interstitial H near the interface of nitrided SiO2 on 4H-SiC(11-20) (3.8 Å into the amorphous SiO2 from interface 2, bonded to 1 N at charge +1, bonded to 1 Si at charge -1) was studied in HSE06 (remark: one site in one model), where its M_tot (spin) for charge state -1 equals 0.00 μB, its minimum bond length at the H atom (H–Si bond), charge state -1 equals 1.491 Å and its intrinsic atomic orbital (IAO) partial charge of H in charge state -1 equals -0.23 e.

The V_Ga defect in IGZO (InGaZnO4) (P2/m) (Ga and Zn ordered in rows, charge -3, atom: Zn with 5 O at 1.96 to 2.09 Å, 3.0 Å from the defect) was studied in r2SCAN, where its ground-state partial charge on zinc from Bader analysis equals 1.34 e and its Bader charge difference Δq of Zn (defective minus pristine crystal) equals 0.01 e.

The Ta_i defect in ordered Hf0.5Zr0.5O2 (P-1) (an ordered alloy) was studied in r2SCAN, where its shortest Ta–O bond length, q = +5 equals 1.90 Å, its shortest Ta–O bond length, q = +4 equals 1.96 Å, its shortest Ta–O bond length, q = +2 equals 2.08 Å and its shortest Ta–O bond length, q = +1 equals 2.08 Å.

Within optB88-vdW//rev-vdW-DF2, the bond-breaking step that turns adsorbed Al(CH2CHCH2)I2 into adsorbed Al(CH2CHCH2)I plus iodine adatom on Al/Ni-terminated NiAl(110) (remark: the same calculation in rev-vdW-DF2 missed its lab check; a bond is so stretched that an adsorbate may be little more than its pieces) is found to have an E_TS − E_IS, with the adsorbed reactant as initial state of 0.12 eV.